{"formula": "In3GaAs3P", "sg": "P4/mmm", "xc": "HSE06", "density of states within about 0.2 eV of the Fermi level [states/eV per atom]": 0.420}
{"formula": "La2CrCo3P4", "sg": "P-4m2", "xc": "MACE-MPA-0 (machine-learned potential)", "shear modulus (Hill average) [GPa]": 70.78, "Young's modulus (Hill average) [GPa]": 178.8, "elastic constant C11 [GPa]": 217.3, "elastic constant C12 [GPa]": 68.80, "elastic constant C13 [GPa]": 86.64, "elastic constant C33 [GPa]": 214.5}
{"formula": "tetragonal CHN", "sg": "I4mm", "case": "at 1.5 GPa", "xc": "HLE17", "calculated band gap [eV]": 7.3}
{"formula": "In3GaNAs3", "sg": "R3m", "case": "at 2 GPa", "xc": "PBEsol", "calculated band gap [eV]": 0.0}
{"formula": "TiNi5Cu2", "sg": "I4/mmm", "case": "+1.6% biaxial strain in the (001) plane", "xc": "PBEsol", "remark": "doubtful: the average over energy may be far from the value at the Fermi level itself, and can even change the other way", "density of states within about 0.2 eV of the Fermi level [states/eV per atom]": 0.679}
{"formula": "CaZrSeO6", "sg": "P312", "case": "+0.8% biaxial strain in the (11-20) plane", "xc": "HSE06", "volume [Å³ per atom]": 13}
{"formula": "C10H4N4S4", "sg": "P21/c", "xc": "rVV10", "remark": "without LO-TO splitting", "highest zone-center phonon frequency [cm⁻¹]": 3159}
{"formula": "Co2SSe2", "sg": "R-3m", "xc": "rev-vdW-DF2", "calculated band gap [eV]": 0.0}
{"formula": "Al2Ti2O7", "sg": "Fd-3m", "xc": "PBEsol", "volume [Å³ per atom]": 10}
{"formula": "C8H7BrO2", "sg": "P-1", "case": "at 6 GPa", "xc": "r2SCAN+D4", "calculated smallest direct gap [eV]": 2.203}
{"formula": "dinitrogen oxide", "sg": "Pnma", "case": "+2.25% shear strain between [001] and [100]", "xc": "HSE06+D3", "mean distance to the nearest neighbour [Å]": 1.146, "shortest distance from N to its first shell of neighbours [Å]": 1.125, "longest distance from N to its first shell of neighbours [Å]": 1.188}
{"formula": "Ag2InBi3", "sg": "Amm2", "xc": "HSE06", "remark": "doubtful: it includes the strain energy of another functional's geometry", "formation energy [eV per atom]": 0.1}
{"formula": "cubic SrVO3", "sg": "Pm-3m", "xc": "HSE06", "density of states within about 0.2 eV of the Fermi level [states/eV per atom]": 0.202, "spin polarisation near the Fermi level [%]": 100, "largest spin moment on one atom [μB]": 0.917}
{"formula": "Mg2Y3Sn", "sg": "P-3m1", "case": "+2.4% biaxial strain in the (0001) plane", "xc": "SevenNet-0 (machine-learned potential)", "energy relative to the unstrained cell [meV/atom]": 7.397, "mean in-plane stress, positive in tension [GPa]": 1.785}
{"formula": "TaNi7", "sg": "Fm-3m", "case": "on the lattice of CrNi7", "xc": "PBEsol+DMFT", "largest lasting moment of a d shell in the paramagnet [μB]": 0.307, "largest instantaneous moment of a d shell [μB]": 1.052, "mass enhancement of the quasiparticles": 1.650}
{"formula": "GaAlSe2", "sg": "P-6m2", "xc": "r2SCAN+D3(BJ)", "density [g/cm³]": 4.284, "mean distance to the nearest neighbour [Å]": 2.443, "lattice constant a [Å]": 3.747, "lattice constant c [Å]": 16.23, "mean distance from the Se site to its 3 nearest neighbours [Å]": 2.449}
{"formula": "TaMoN2", "sg": "Pmm2", "xc": "r2SCAN+rVV10", "density of states within about 0.2 eV of the Fermi level [states/eV per atom]": 0.374, "mean Fermi velocity [10⁵ m/s]": 4.572}
{"formula": "Au3Mg4", "sg": "I4/mmm", "case": "+1.2% biaxial strain in the (110) plane", "xc": "r2SCAN", "lattice constant a [Å]": 3.545, "lattice constant c [Å]": 20.97, "density [g/cm³]": 8.675, "mean distance to the nearest neighbour [Å]": 2.774, "shortest distance from Au to its first shell of neighbours [Å]": 2.701, "longest distance from Au to its first shell of neighbours [Å]": 3.545}
{"formula": "Pt3Ni", "sg": "P4/mmm", "case": "+1.6% uniaxial strain along [001], other dimensions held", "xc": "r2SCAN", "calculated band gap [eV]": 0.0}
{"formula": "Ga3PAsSb", "sg": "P3m1", "xc": "r2SCAN", "volume [Å³ per atom]": 24}
{"formula": "InGa3O6", "sg": "Cm", "xc": "TPSS", "volume [Å³ per atom]": 12}
{"formula": "MgTi3Ru4", "sg": "R-3m", "xc": "r2SCAN", "volume [Å³ per atom]": 14}
{"formula": "Sn4GeTe5", "sg": "I4/mmm", "case": "+3% uniaxial strain along [001], other dimensions held", "xc": "r2SCAN", "mean distance to the nearest neighbour [Å]": 3.122, "shortest distance from Te to its first shell of neighbours [Å]": 3.073, "longest distance from Te to its first shell of neighbours [Å]": 3.463}
{"formula": "CdSn3O4", "sg": "I4mm", "xc": "MACE-MPA-0+D3(BJ) (machine-learned potential)", "remark": "doubtful: the cell is unstable against strain in DFT", "elastic constant C11 [GPa]": 124.7, "elastic constant C12 [GPa]": 11.39, "elastic constant C13 [GPa]": 18.24, "elastic constant C33 [GPa]": 26.66, "elastic constant C44 [GPa]": -24.10}